Simulation summary

We ran HSE06 on Clᵢ in ZrO₂ (space group Pca2₁) (remark: this charge state isn't settled) and found that its nearest-neighbor Cl-Zr distance (charge state -5) is 2.45 Å.
When the band of the Ta-O stretch of OH bonded to Ta (mixed with the bend of OH bonded to Ta; the higher in wavenumber of 2 such; one mode per cell) at the reacting site before the step Ta-O-H* + HfCl4 → Ta-O-HfCl3* + HCl (earlier: TaCl5 binds at O-H and loses Cl as HCl, then H2O replaces the grafted group's Cl with OH, releasing HCl (four times)) on α-cristobalite SiO₂(101) with a single-silanol density of 4.9 nm⁻² (simulation cell of 1.6 nm²) is calculated with r2SCAN+rVV10 (remark: such values missed their lab check in r2SCAN+rVV10), the harmonic frequency is 735 cm⁻¹.
We ran r²SCAN on an In atom (bonded to 6 O; to 5 O without the defect; 2.59 Å from the defect) at interstitial H (charge -1; as a hydroxyl; nearest metals In at 2.5 Å, In at 2.6 Å, Ga at 2.6 Å, In at 2.6 Å and In at 2.8 Å) in amorphous In-Ga-Zn oxide (In:Ga:Zn = 3:2:1) (remark: such values missed their lab check, which had only other elements; a learned potential made the glass; it may ionize in a larger cell; metals trap two of the electrons, and in HSE06 such forms are almost never as stable as charge +1) and found that its indium-115 quadrupolar coupling C_Q is 216 MHz and its quadrupolar asymmetry is 0.68.
We ran r2SCAN+rVV10//rev-vdW-DF2 on the decomposition of surface-bound Ir(CH₂CHCH₂)(CO)₃ to surface-bound Ir(CH₂CHCH)(CO)₃ and H on Ir(111) with 5.6 coadsorbed NH per nm² (A = 1.61 nm²) (remark: the same calculation in rev-vdW-DF2 missed its lab check on clean surfaces' barriers; the layer has a lower arrangement that the search missed; the barrier may be far too high, as the path may not begin at the reactant's lowest pose; the layer rearranges into a higher form than its reference, and a lower one may exist; the search may have missed a lower arrangement of the layer) and found that its apparent activation energy relative to the gas-phase reactant is -2.76 eV.
We ran r2SCAN+rVV10 on a single Au adatom on clean TaC(100) and found that its shortest interatomic distance to Ta at the top of the lowest hopping barrier is 2.61 Å, its adatom height at the transition state of the easiest hop, relative to the clean surface's outermost atom is 2.42 Å, its Bader charge at the saddle point for the most favorable hop is -0.53 e and its magnitude of the adatom's Hirshfeld magnetic moment (spin only) at the easiest hop's transition state is 0.00 Bohr magnetons.
We ran r2SCAN+rVV10//rev-vdW-DF2 on the reaction NHNH* → NHN* + H* on Rh(100) (remark: the same calculation in rev-vdW-DF2 missed its lab check) and found that its activation energy from the adsorbed reactant is 1.18 eV and its apparent activation energy relative to the gas-phase reactant is -2.29 eV.
We ran r2SCAN+rVV10 on a top Sr atom (originally bonded to 7 F) carrying 1 HCOO (the surface has 1 F fewer) on SrF2(111) (1.29 nm² cell) and found that its QTAIM charge of the Sr atom is 1.71 e, its total Bader charge on the ligands is -0.86 e, its outward displacement Δz of the strontium atom is 0.06 Å, its length of the shortest bond between Sr and a surface atom is 2.46 Å and its number of remaining Sr–surface bonds is 6.
We ran GGA-PBEsol on a V_Al-Hᵢ pair in Al (space group Fm3̄m) (remark: not checked against measurements) and found that its relative formation energy of H (most stable site = 0) is 0.43 eV.
When the N knock-on in Si₂N₂O (sinoite-type, c < b < a setting, 3-coordinated by Si, 200-atom cell, T = 0 K, PKA aimed ~3° off a bond axis, towards the bonded neighbour, 3° from the closest bond direction, 167° from c, passing 0.1 Å from the Si atom 1.7 Å ahead, one run, E_PKA = 74 eV) is calculated with r2SCAN molecular dynamics, the recoil atom kinetic energy after 291.66 fs is 0.07 eV and the recoil atom kinetic energy after 437.78 fs is 0.08 eV.
When F out-diffusion at the Si-terminated hex-MoSi₂(101̄1) surface (F coverage 5.6 atoms/nm² (4 per cell), most weakly bound atom moving from its most stable subsurface site (depth ≤ 2.15 Å) to its most stable surface site, the rest staying adsorbed) is calculated with r2SCAN+rVV10 on rescaled rev-vdW-DF2 geometries (remark: not checked against measurements; metastable, as a structure with a displaced host atom lies lower; the saddle leads to a state with another adatom moved; not the effective barrier, as the route passes a lower minimum that would trap the atom), the ETS − EIS without zero-point energy is 0.24 eV.
When the band of the rock of CH3 bonded to N (the 2nd highest in wavenumber of 3 such; one mode per cell) at the reacting site before the step NMe2* → MeN=CH2* + H* (earlier: NMe2 is adsorbed alone) on bare Ru(0001) (1.0 nm² cell) is calculated with r2SCAN+rVV10 (remark: such values missed their lab check in r2SCAN+rVV10), the harmonic frequency is 1112 cm⁻¹ and the harmonic frequency with H replaced by D is 910 cm⁻¹.
When the reaction SiH3N(CH3)2* → N(CH3)2* + SiH3* on Si-terminated C54-TiSi2(111) precovered with 3.7 N(CH3)2 per nm² (A = 1.36 nm²) is calculated with harmonic transition-state theory on optB88-vdW//rev-vdW-DF2 (remark: the same calculation in rev-vdW-DF2 missed its lab check on clean surfaces' barriers; the layer rearranges into a higher form than its reference, and a lower one may exist; the barrier may be far too high, as the top wasn't joined to the reactant; no saddle, as the path falls straight to the products; may be too fast, as any rise to the separated fragments isn't counted), the common logarithm of the reaction probability per surface collision from the gas phase at 300 °C, layer blocking not included is -11.7.
When gaseous ZrCpMe (name: (cyclopentadienyl)(methyl)zirconium) is calculated with G0W0@ωB97X-D3(BJ)//ωB97X-D3(BJ) (remark: not checked against measurements), the binding energy of occupied level 1 counted down from the HOMO, degenerate levels counted once is 6.0 eV, the binding energy of occupied level 2 counted down from the HOMO, degenerate levels counted once is 6.4 eV, the binding energy of occupied level 3 counted down from the HOMO, degenerate levels counted once is 8.7 eV, the binding energy of occupied level 4 counted down from the HOMO, degenerate levels counted once is 9.2 eV, the binding energy of occupied level 5 counted down from the HOMO, degenerate levels counted once is 9.4 eV and the binding energy of occupied level 6 counted down from the HOMO, degenerate levels counted once is 12.8 eV.
We ran r²SCAN on an O atom (bonded to 2 Ga and 1 Zn; 2.19 Å from the defect) at an O vacancy (charge 0; the missing O was bonded to 3 Ga and 1 Zn; nearest metals Ga at 1.4 Å, Ga at 1.8 Å, Zn at 2.6 Å, Ga at 2.8 Å and Ga at 3.5 Å) in amorphous gallium zinc oxide with an atomic Ga:Zn ratio of 5:1 (remark: such values missed their lab check; a learned potential made the glass; includes a lasting rearrangement of the glass) and found that its ¹⁷O quadrupolar coupling constant C_Q is 5.55 MHz and its quadrupolar asymmetry is 0.35.
We ran optB88-vdW on rev-vdW-DF2 geometries on an ordered monolayer of the amine C4H11N (R-NH2 → RNH2*, R = butyl) on clean Ni(111) single-crystal surface (packing density 4.81 molecules/nm², 1 per supercell) (remark: not checked against measurements) and found that its energy change per molecule on reaction of the gas with the uncoated surface (negative if energy is released) is -1.23 eV.
We ran LAK on r2SCAN+rVV10 geometries on 2H-MoS₂:N (P63/mmc, [N] = 7.7×10²⁰ cm⁻³, 2.08% of S sites) (bulk layered compound, periodic impurities in the neutral charge state, lattice vectors from r2SCAN+rVV10 before doping, SOC off) (remark: not checked against measurements) and found that its energy of the VBM above the Fermi level for the undoped host at the same hole concentration, assuming rigid bands is 0.386 eV and its DOS at the Fermi level in the rigid-band approximation (undoped host, same hole density) is 3.3e+21 per eV per cm³.
We ran r2SCAN+rVV10 on an F atom (bonded to Ga, and to Cu of the surface; one of 2 alike) of intact adsorbed GaF3 on uncovered (111) face of copper (adsorption density 1.14 nm⁻²) and found that its F–Ga bond length is 1.87 Å, its interatomic distance of the F-Cu bond (adsorbate to substrate) is 2.07 Å and its height relative to the topmost heavy atom of the surface before adsorption is 2.1 Å.
When the reaction Hf(cyclo[CCHCHCHCH])CpCl* → HfCpCl* + cyclo[CCHCHCHCH]* on Hf/N-terminated HfN(100) is calculated with rev-vdW-DF2 (remark: this method missed its lab check), the activation energy from the adsorbed reactant is 1.29 eV.
We ran r²SCAN on a Zn atom (bonded to 4 O; 3.52 Å from the defect) at an O vacancy (charge 0; the missing O was bonded to 2 Ga and 2 Zn; nearest metals Ga at 1.3 Å, Zn at 1.8 Å, Zn at 2.0 Å, Ga at 2.4 Å and Ga at 3.2 Å) in a-InGaZnO (In:Ga:Zn = 1:2:1) (remark: such values missed their lab check; a learned potential made the glass; includes a lasting rearrangement of the glass) and found that its zinc-67 quadrupolar coupling C_Q is 12.2 MHz and its quadrupolar asymmetry is 0.84.
We ran GGA-PBEsol on BaF₂ (space group Fm3̄m) (fluorite structure, (111)[112̄] shear, other stress components relaxed) (remark: not checked against measurements; in r2SCAN an instability sets in before the peak; the crystal gives way abruptly) and found that its shear strain (engineering) at peak stress is 35 %.
We ran HSE06 on r2SCAN geometries on an O atom (bonded to 3 Ga; 3.19 Å from the defect) at an O vacancy holding one H (charge -1; as H on metal; the missing O was bonded to 1 In and 2 Ga; nearest metals Ga at 1.8 Å, In at 2.1 Å, Ga at 2.4 Å, In at 3.0 Å and Ga at 3.6 Å) in amorphous indium gallium oxide with an atomic In:Ga ratio of 1:2 (remark: such values missed their lab check; a learned potential made the glass; it may ionize in a larger cell; metals trap two of the electrons, and in HSE06 such forms are almost never as stable as charge +1) and found that its ¹⁷O quadrupolar coupling constant C_Q is 6.21 MHz.
We ran LAK ΔSCF on r2SCAN geometries on an O atom (of a hydroxyl; neighbours In at 2.04 Å (which has 6 O), In at 2.10 Å (6 O); H at 1.025 Å; 1.02 Å from the defect) at interstitial H (charge -1; as a hydroxyl; nearest metals Zn at 2.5 Å, In at 2.5 Å, In at 2.7 Å, In at 2.8 Å and In at 3.0 Å) in a-InGaZnO (In:Ga:Zn = 4:1:1) (remark: a learned potential made the glass; metals trap two of the electrons, and in HSE06 such forms are almost never as stable as charge +1; includes a lasting rearrangement of the glass; without the cell's charged background, about 0.2 eV higher per unit of positive charge) and found that its ΔBE(O 1s) relative to the O mean in the defect-free film is 0.56 eV.
When Ca on Hf's site next to F on O's site in monoclinic HfO2 (space group P21/c) (charge 0, spin 1/2, on the O site with 3 Hf at a mean 2.08 Å, about C1 symmetry) is calculated with HSE06 (remark: this charge is never the stable one), the sum of Ca atomic spin populations is 0.01 electrons, the sum of F atomic spin populations is 0.00 electrons, the sum of Hf atomic spin populations is -0.03 electrons and the sum of O atomic spin populations is 1.01 electrons.
We ran r²SCAN on an O atom (of a hydroxyl; neighbours Zn at 1.97 Å (which has 4 O), Zn at 2.06 Å (4 O), Ga at 2.10 Å (5 O); H at 0.984 Å; 0.98 Å from the defect) at interstitial H (charge +1; as a hydroxyl; nearest metals Zn at 2.3 Å, Zn at 2.5 Å, Ga at 2.7 Å, Ga at 3.0 Å and In at 3.0 Å) in a-InGaZnO₄ (cooling rate 270 K/ps) (remark: such values missed their lab check; a learned potential made the glass; the sign means little, as η is near 1) and found that its ¹⁷O quadrupolar coupling constant C_Q is -4.30 MHz and its quadrupolar asymmetry is 0.90.
We ran r²SCAN on an In atom (bonded to 5 O; 3.70 Å from the defect) at interstitial H (charge +1; as a hydroxyl; nearest metals Ga at 2.5 Å, Ga at 2.5 Å, Ga at 3.3 Å, Zn at 3.4 Å and Ga at 3.5 Å) in a-InGaZnO (In:Ga:Zn = 1:3:2) (remark: such values missed their lab check, which had only other elements; a learned potential made the glass) and found that its indium-115 quadrupolar coupling C_Q is -304 MHz and its quadrupolar asymmetry is 0.76.
We ran optB88-vdW//rev-vdW-DF2 on the reaction AlH3(N(CH3)3)* → AlH2(N(CH3)3)* + H* on Al-terminated Al3Ta(110) precovered with 7.2 Cl per nm² (1.4 nm² cell) (remark: the same calculation in rev-vdW-DF2 missed its lab check on clean surfaces' barriers; the layer has a lower arrangement that the search missed; the surface itself rearranges; may include a further rebuilding of the surface) and found that its apparent activation energy relative to the gas-phase reactant is -1.53 eV.
We ran rev-vdW-DF2 on Zr in place of one Ru atom 4.2 Å below the Al/Ru-terminated RuAl(110) surface (remark: this method missed its lab check on pure metals) and found that its substitutional formation energy E_form (Zr supplied by solid zirconium, Ru removed to solid ruthenium) is 0.32 eV.
When the reaction H(g) → H(surface) on 4H-SiC(0001̄) slab whose top C atoms each carry one H, after adsorbing 8.1 H per nm² (cell area 0.98 nm²) is calculated with RPBE//r2SCAN+rVV10 (remark: r2SCAN+rVV10 missed its lab check on metals; a rebuilt layer, which a real surface needn't reach; on the hexagonally stacked one of this polytype's two terraces), the mean ΔE_rxn from zero up to this coverage is -2.06 eV.
We ran LDA on r2SCAN+rVV10 geometries on a shorted capacitor of wurtzite AlN (0001) between Pt(111) electrodes (8 cation planes thick, fcc Pt strained to fit the film, single domain, with 1/3 O added for each outermost cation at its top interface, polarized toward the top interface) (remark: not checked against measurements; an electrode reconstructed; an interface reacted) and found that its out-of-plane E-field in the film (negative if depolarizing) is -7.0 MV/cm.
We ran HSE06 on r2SCAN geometries on a Ga atom (bonded to 5 O at 1.85 to 2.04 Å) in Ga₂O₃ with an amorphous structure (no defects, quench #6) (remark: such values missed their lab check; a learned potential made the glass; the sign means little, as η is near 1) and found that its ⁷¹Ga NMR quadrupolar coupling parameter C_Q is -32.4 MHz.
When the elementary step SiH₃CH₃* → SiH₂CH₃* + H* on CoSi(100) (Co/Si termination, CH₂CHCH₂ precoverage 3.4 nm⁻²) (A = 1.17 nm²) is calculated with rev-vdW-DF2 (remark: this method missed its lab check on clean surfaces' barriers; the barrier may be too high, as the path starts above the reactants' lowest state; the layer rearranges into a higher form than its reference, and a lower one may exist), the apparent activation energy relative to the gas-phase reactant is -0.35 eV and the transition-state energy relative to that on the clean surface, both referenced to the gas phase is 0.67 eV.
We ran r2SCAN on r2SCAN+rVV10 geometries on a C atom (in C4H10Ga; bonded to 3 H and C; one of 2 alike) of reacted GaEt3 (split into C4H10Ga (on O) and C2H5 (on Zn)) on ZnO(0001) (wurtzite, hydroxylated, 5.6 bridging OH/nm²) (adsorption density 0.92 nm⁻²) (remark: the slab has an unscreened polarization field; other products may be lower) and found that its Bader effective charge of carbon in the ground state is -0.02 e, its atoms-in-molecules (AIM) charge on C with the core vacancy present and its charge counted is -1.09 e, its Bader electrons gained by the adsorbate upon core-hole creation (overestimates the charge transfer) is 0.18 and its peak-to-peak variation of the initial-state carbon 1s shift among like atoms is 0.32 eV.